First-principles data

Compound, Symmetry, System, Theory, Remark, ΔEf [eV]
Cd2SeTe, R3m, "neutral Cd vacancy (next to 1 Se and 3 Te), 28-atom cell, from the pure elements", DFT-PBEsol, -, 2.3
SiO₂, "I4₁/amd, no. 141", "V_O⁰, 30-atom cell, Si-rich", MACE-MPA-0+D3(BJ) (machine-learned potential), -, 3.7
Nb2AsP, Cc, "neutral P interstitial, 32-atom cell, from the pure elements", PET-MAD-S 1.6 (machine-learned potential), -, 2.7
Hf2S, P63/mmc, "neutral Hf vacancy, 24-atom cell, S-rich", rSCAN, doubtful: it includes the strain energy of another functional's geometry, 1.2
L12 Ni₃Pt, "Pm-3m, no. 221", "V_Ni⁰, 32-atom cell, Pt-rich", DFT-r2SCAN, doubtful: it includes the strain energy of another functional's geometry, 1.3
TaSiC₂, "P3m1, no. 156", "V_C⁰ (site 6 of 6), 36-atom cell, from the pure elements", DFT-PBEsol, -, 1.5
PtPdSi₂, "Pmn2₁, no. 31", "V_Si⁰ (site 2 of 2), 32-atom cell, from the pure elements", DFT-PBEsol, doubtful: it includes the strain energy of another functional's geometry, 1.5
InAlPAs, "R3m, no. 160", "V_As⁰ (next to 3 Al and 1 In), 32-atom cell, from the pure elements", DFT-PBE, -, 3.5
B3N2P, Cm, "neutral P-on-N antisite (site 4 of 4), 36-atom cell, from the pure elements", DFT-r2SCAN, doubtful: it includes the strain energy of another functional's geometry, 3.3
wurtzite GaN, "P6₃mc, no. 186", "Nᵢ⁰, 36-atom cell, N-rich", PBE+D3, doubtful: it includes the strain energy of another functional's geometry, 4.7
W₂MoSi₆, "C222, no. 21", "V_W⁰, 36-atom cell, from the pure elements", PET-OMat-S (machine-learned potential), -, 2.3
ordered PbS₀.₅Se₀.₅, "P3m1, no. 156", "Se_S⁰, 36-atom cell, from the pure elements", AM05, doubtful: it includes the strain energy of another functional's geometry, -0.1
AgTa₂Sb₃, "P-4m2, no. 115", "V_Sb⁰ (8-fold site), 24-atom cell, from the pure elements", DFT-PBE, doubtful: it includes the strain energy of another functional's geometry, 2.0
ZrTa₂Nb₃N₆, "Cm, no. 8", "V_N⁰ (next to 3 Nb and 3 Ta), 36-atom cell, from the pure elements", DFT-r2SCAN, -, 3.0
rutile RuO₂, -, "Fᵢ⁰, 24-atom cell, O-rich", DFT-PBE, doubtful: it includes the strain energy of another functional's geometry, 2.2
C15b MgCu₄Sn, -, "Mg_Sn⁰, 24-atom cell, from the pure elements", PET-MAD-S 1.6 (machine-learned potential), -, -0.2
ordered ZnS₀.₅Se₀.₅, "R3m, no. 160", "V_Se⁰, 28-atom cell, from the pure elements", DFT-PBEsol, -, 3.1
TiCuAl4, Cmmm, "neutral Ti-on-Al antisite (site 5 of 5), 24-atom cell, from the pure elements", DFT-PBEsol, -, 0.6
MgV₂O₆, "Amm2, no. 38", "Vac_O⁰ (2-fold site), 36-atom cell, from the pure elements", DFT-r2SCAN, doubtful: it includes the strain energy of another functional's geometry, 4.8
Nb₂O₅, -, "V_O⁰ (site 1 of 5) in a sheet, 28-atom cell, O-rich", DFT-PBEsol, -, 5.7
ZnCdTi2O6, R3, "neutral Zn-on-Cd antisite, 40-atom cell, from the pure elements", DFT-PBEsol, -, -0.5
1T-FeI₂, -, "V_Fe⁰, 27-atom cell, Fe-rich", rVV10, -, -0.4
stannite Cu₂HgSnSe₄, "I-42m, no. 121", "Sn_Se⁰, 32-atom cell, from the pure elements", MACE-MPA-0 (machine-learned potential), -, 1.1
SnSi₅C₆, "P3m1, no. 156", "V_C⁰ (site 2 of 6), 48-atom cell, from the pure elements", vdW-DF, doubtful: it includes the strain energy of another functional's geometry, 4.0
SnHfO₄, "Cmmm, no. 65", "V_O⁰ (next to 2 Hf and 1 Sn), 24-atom cell, from the pure elements", SevenNet-0 (machine-learned potential), -, 5.0
ordered NiGe₀.₅Si₀.₅, "Pmm2, no. 25", "Hᵢ⁰, 32-atom cell, from the pure elements", DFT-PBE, -, 0.5
LaAsTe, "Pnma, no. 62", "V_As⁰, 24-atom cell, from the pure elements", DFT-r2SCAN, doubtful: it includes the strain energy of another functional's geometry, 1.5
HfTiPtSe₆, "P3m1, no. 156", "Pt_Ti⁰, 36-atom cell, from the pure elements", MACE-MPA-0 (machine-learned potential), doubtful: it includes the strain energy of another functional's geometry, 2.8
4H-Ge, -, "Hᵢ⁰, 72-atom cell, from the pure elements", DFT-PBE, doubtful: it includes the strain energy of another functional's geometry, 1.4
YGaAl₄N₆, "Cm, no. 8", "V_N⁰ (site 1 of 6), 36-atom cell, from the pure elements", DFT-r2SCAN, doubtful: it includes the strain energy of another functional's geometry, 3.2
ordered Cd₀.₅Zn₀.₅S, "R3m, no. 160", "Cdᵢ⁰, 28-atom cell, from the pure elements", PET-MAD-S 1.6 (machine-learned potential), -, 2.8
Cd₂Zn₂S₃Se, "Pm, no. 6", "Seᵢ⁰, 32-atom cell, from the pure elements", AM05, doubtful: it includes the strain energy of another functional's geometry, 1.5